DFT results

According to HSE06 with spin–orbit coupling, holes in BaAsS3 (P2_1/c) has a Seebeck coefficient at 600 K (doping 1e+18 per cm³) of 757 μV/K, a Seebeck coefficient at 600 K (doping 1e+19 per cm³) of 558 μV/K, a Seebeck coefficient at 600 K (doping 1e+20 per cm³) of 360 μV/K and a Seebeck coefficient at 600 K (doping 1e+21 per cm³) of 160 μV/K.
According to r²SCAN with spin–orbit coupling, mobile electrons in Zn2SrSb2 (P-3m1) (remark: The undoped crystal's own electrons and holes change the coefficient by 10 μV/K or more up to 10¹⁹ per cm³ at 300 K, up to 10¹⁹ at 600 K and up to 10²⁰ at 900 K, and the second set's often at heavier doping and lower temperature too. Those values hang on the overlap, and on giving electrons and holes the same relaxation time. r2SCAN can close a real gap. HSE06 gives these bands a gap of 0.13 eV) has a Seebeck coefficient at 600 K (doping 1e+18 per cm³) of -41 μV/K, a Seebeck coefficient at 600 K (doping 1e+19 per cm³) of -50 μV/K and a Seebeck coefficient at 600 K (doping 1e+20 per cm³) of -60 μV/K.
At the HSE06 with spin–orbit coupling level, holes in InZnAgF6 (P-31c) (remark: The holes are so heavy that they may hop rather than move in bands, which the calculation assumes) shows a Seebeck coefficient at 600 K (doping 1e+18 per cm³) of 842 μV/K, a Seebeck coefficient at 600 K (doping 1e+19 per cm³) of 643 μV/K, a Seebeck coefficient at 600 K (doping 1e+20 per cm³) of 445 μV/K and a Seebeck coefficient at 600 K (doping 1e+21 per cm³) of 246 μV/K.
At the r²SCAN with spin–orbit coupling level, holes in ScRb2Si4O10F (I4/m) shows a Seebeck coefficient at 600 K (doping 1e+18 per cm³) of 751 μV/K, a Seebeck coefficient at 600 K (doping 1e+19 per cm³) of 553 μV/K, a Seebeck coefficient at 600 K (doping 1e+20 per cm³) of 354 μV/K and a Seebeck coefficient at 600 K (doping 1e+21 per cm³) of 154 μV/K.
According to r²SCAN with spin–orbit coupling, holes in SrOHI (Pnma) has a Seebeck coefficient at 600 K (doping 1e+18 per cm³) of 738 μV/K, a Seebeck coefficient at 600 K (doping 1e+19 per cm³) of 540 μV/K, a Seebeck coefficient at 600 K (doping 1e+20 per cm³) of 343 μV/K and a Seebeck coefficient at 600 K (doping 1e+21 per cm³) of 154 μV/K.
According to r²SCAN with spin–orbit coupling, mobile electrons in Ti2CaSrO6 (Pmc2_1) has a Seebeck coefficient at 600 K (doping 1e+18 per cm³) of -728 μV/K, a Seebeck coefficient at 600 K (doping 1e+19 per cm³) of -530 μV/K, a Seebeck coefficient at 600 K (doping 1e+20 per cm³) of -339 μV/K and a Seebeck coefficient at 600 K (doping 1e+21 per cm³) of -167 μV/K.
At the HSE06 with spin–orbit coupling level, holes in erniggliite (SnTl2As2S6) shows a Seebeck coefficient at 600 K (doping 1e+18 per cm³) of 757 μV/K, a Seebeck coefficient at 600 K (doping 1e+19 per cm³) of 559 μV/K, a Seebeck coefficient at 600 K (doping 1e+20 per cm³) of 362 μV/K and a Seebeck coefficient at 600 K (doping 1e+21 per cm³) of 172 μV/K.
According to r²SCAN with spin–orbit coupling, holes in Ba3B2N4 (P2_12_12_1) (remark: The holes are so heavy that they may hop rather than move in bands, which the calculation assumes) has a Seebeck coefficient at 600 K (doping 1e+18 per cm³) of 795 μV/K, a Seebeck coefficient at 600 K (doping 1e+19 per cm³) of 597 μV/K, a Seebeck coefficient at 600 K (doping 1e+20 per cm³) of 398 μV/K and a Seebeck coefficient at 600 K (doping 1e+21 per cm³) of 197 μV/K.
At the HSE06 with spin–orbit coupling level, mobile electrons in BiRbSiS4 (P2_1/c) shows a Seebeck coefficient at 600 K (doping 1e+18 per cm³) of -619 μV/K, a Seebeck coefficient at 600 K (doping 1e+19 per cm³) of -421 μV/K, a Seebeck coefficient at 600 K (doping 1e+20 per cm³) of -225 μV/K and a Seebeck coefficient at 600 K (doping 1e+21 per cm³) of -55 μV/K.
At the r²SCAN with spin–orbit coupling level, electrons in BaGaAlO4 (C2) shows a Seebeck coefficient at 600 K (doping 1e+18 per cm³) of -475 μV/K, a Seebeck coefficient at 600 K (doping 1e+19 per cm³) of -280 μV/K and a Seebeck coefficient at 600 K (doping 1e+20 per cm³) of -111 μV/K.
According to HSE06 with spin–orbit coupling, mobile electrons in HgAg2SiSe2S2 (C2) has a Seebeck coefficient at 600 K (doping 1e+18 per cm³) of -370 μV/K, a Seebeck coefficient at 600 K (doping 1e+19 per cm³) of -186 μV/K and a Seebeck coefficient at 600 K (doping 1e+20 per cm³) of -64 μV/K.
At the HSE06 with spin–orbit coupling level, holes in GaCaB3O7 (Cmme) shows a Seebeck coefficient at 600 K (doping 1e+18 per cm³) of 781 μV/K, a Seebeck coefficient at 600 K (doping 1e+19 per cm³) of 583 μV/K, a Seebeck coefficient at 600 K (doping 1e+20 per cm³) of 386 μV/K and a Seebeck coefficient at 600 K (doping 1e+21 per cm³) of 198 μV/K.
According to r²SCAN with spin–orbit coupling, electrons in Ca4MgSe5 (R-3m) has a Seebeck coefficient at 600 K (doping 1e+18 per cm³) of -591 μV/K, a Seebeck coefficient at 600 K (doping 1e+19 per cm³) of -393 μV/K, a Seebeck coefficient at 600 K (doping 1e+20 per cm³) of -202 μV/K and a Seebeck coefficient at 600 K (doping 1e+21 per cm³) of -53 μV/K.
At the r²SCAN with spin–orbit coupling level, holes in GeBr2F10 (P2_1/c) (remark: The holes are so heavy that they may hop rather than move in bands, which the calculation assumes) shows a Seebeck coefficient at 600 K (doping 1e+18 per cm³) of 837 μV/K, a Seebeck coefficient at 600 K (doping 1e+19 per cm³) of 638 μV/K, a Seebeck coefficient at 600 K (doping 1e+20 per cm³) of 440 μV/K and a Seebeck coefficient at 600 K (doping 1e+21 per cm³) of 241 μV/K.
At the HSE06 with spin–orbit coupling level, holes in CrSr2N3 (P-1) shows a Seebeck coefficient at 600 K (doping 1e+18 per cm³) of 764 μV/K, a Seebeck coefficient at 600 K (doping 1e+19 per cm³) of 565 μV/K, a Seebeck coefficient at 600 K (doping 1e+20 per cm³) of 367 μV/K and a Seebeck coefficient at 600 K (doping 1e+21 per cm³) of 165 μV/K.
According to HSE06 with spin–orbit coupling, holes in ordered Cd0.75Zn0.25Te (P-43m) has a Seebeck coefficient at 600 K (doping 1e+18 per cm³) of 563 μV/K, a Seebeck coefficient at 600 K (doping 1e+19 per cm³) of 366 μV/K, a Seebeck coefficient at 600 K (doping 1e+20 per cm³) of 181 μV/K and a Seebeck coefficient at 600 K (doping 1e+21 per cm³) of 61 μV/K.
According to r²SCAN with spin–orbit coupling, holes in C18H12N6O4Zn (C2) (remark: The holes are so heavy that they may hop rather than move in bands, which the calculation assumes) has a Seebeck coefficient at 600 K (doping 1e+18 per cm³) of 784 μV/K, a Seebeck coefficient at 600 K (doping 1e+19 per cm³) of 586 μV/K, a Seebeck coefficient at 600 K (doping 1e+20 per cm³) of 389 μV/K and a Seebeck coefficient at 600 K (doping 1e+21 per cm³) of 199 μV/K.
According to r²SCAN with spin–orbit coupling, holes in Ba3Zr2S7 (I4/mmm) (remark: The undoped crystal's own electrons and holes change the coefficient by 10 μV/K or more up to 10¹⁸ per cm³ at 600 K and up to 10¹⁹ at 900 K, and the second set's often at heavier doping and lower temperature too. Those values, of which some even have their sign reversed, hang on the gap, and on giving electrons and holes the same relaxation time. r2SCAN usually makes a gap too narrow. HSE06 gives these bands a gap of 1.24 eV) has a Seebeck coefficient at 600 K (doping 1e+18 per cm³) of 676 μV/K, a Seebeck coefficient at 600 K (doping 1e+19 per cm³) of 505 μV/K, a Seebeck coefficient at 600 K (doping 1e+20 per cm³) of 313 μV/K and a Seebeck coefficient at 600 K (doping 1e+21 per cm³) of 157 μV/K.
At the r²SCAN with spin–orbit coupling level, mobile electrons in rock-salt BiSc (Fm-3m) (remark: The undoped crystal's own electrons and holes change the coefficient by 10 μV/K or more up to 10²¹ per cm³ at 300 K, up to 10²¹ at 600 K and up to 10²¹ at 900 K, and the second set's often at heavier doping and lower temperature too. Those values hang on the overlap, and on giving electrons and holes the same relaxation time. r2SCAN can close a real gap. HSE06 gives these bands no gap) shows a Seebeck coefficient at 600 K (doping 1e+18 per cm³) of -11 μV/K, a Seebeck coefficient at 600 K (doping 1e+19 per cm³) of -11 μV/K, a Seebeck coefficient at 600 K (doping 1e+20 per cm³) of -11 μV/K and a Seebeck coefficient at 600 K (doping 1e+21 per cm³) of -14 μV/K.
According to r²SCAN with spin–orbit coupling, holes in SrCu4Sn2 (I4/mcm) (remark: The undoped crystal's own electrons and holes change the coefficient by 10 μV/K or more up to 10²¹ per cm³ at 300 K, up to 10²¹ at 600 K and up to 10²¹ at 900 K, and the second set's often at heavier doping and lower temperature too. Those values, of which some even have their sign reversed, hang on the overlap, and on giving electrons and holes the same relaxation time. r2SCAN can close a real gap) has a Seebeck coefficient at 600 K (doping 1e+18 per cm³) of -2 μV/K, a Seebeck coefficient at 600 K (doping 1e+19 per cm³) of -2 μV/K, a Seebeck coefficient at 600 K (doping 1e+20 per cm³) of -3 μV/K and a Seebeck coefficient at 600 K (doping 1e+21 per cm³) of -6 μV/K.
At the r²SCAN with spin–orbit coupling level, electrons in C14H16N2O8Zn (P-1) shows a Seebeck coefficient at 600 K (doping 1e+18 per cm³) of -681 μV/K, a Seebeck coefficient at 600 K (doping 1e+19 per cm³) of -482 μV/K, a Seebeck coefficient at 600 K (doping 1e+20 per cm³) of -284 μV/K and a Seebeck coefficient at 600 K (doping 1e+21 per cm³) of -86 μV/K.
According to r²SCAN with spin–orbit coupling, holes in RhGaS3 (Pnma) has a Seebeck coefficient at 600 K (doping 1e+18 per cm³) of 731 μV/K, a Seebeck coefficient at 600 K (doping 1e+19 per cm³) of 533 μV/K, a Seebeck coefficient at 600 K (doping 1e+20 per cm³) of 338 μV/K and a Seebeck coefficient at 600 K (doping 1e+21 per cm³) of 160 μV/K.
According to r²SCAN with spin–orbit coupling, mobile electrons in RhLaCa3O6 (R-3c) has a Seebeck coefficient at 600 K (doping 1e+18 per cm³) of -839 μV/K, a Seebeck coefficient at 600 K (doping 1e+19 per cm³) of -640 μV/K, a Seebeck coefficient at 600 K (doping 1e+20 per cm³) of -442 μV/K and a Seebeck coefficient at 600 K (doping 1e+21 per cm³) of -242 μV/K.
At the HSE06 with spin–orbit coupling level, mobile electrons in trirutile MgBi2O6 shows a Seebeck coefficient at 600 K (doping 1e+18 per cm³) of -388 μV/K, a Seebeck coefficient at 600 K (doping 1e+19 per cm³) of -200 μV/K and a Seebeck coefficient at 600 K (doping 1e+20 per cm³) of -65 μV/K.